First-principles data

compound	symmetry	case	method	remark	result
tetragonal ordered Mg₀.₅Hg₀.₅Se	I4̄2d, no. 122	-	DFT (r2SCAN)	-	lowest optical phonon at the zone centre (negative if imaginary) 27.99 cm⁻¹
In2SnS	I-42d	+1.5% biaxial strain in the (001) plane, other dimensions held	PET-OMat-S (machine-learned potential)	without LO-TO splitting	top optical phonon 197 cm⁻¹